At the r2SCAN level, Hg_Cu (site 1 of 2) in Cu4InGa3O8 (No. 10) (site fraction 1/8) shows a calculated largest energy gap near the Fermi level of 0.424 eV and a calculated HOMO-LUMO energy gap ΔEHL of 0.000 eV.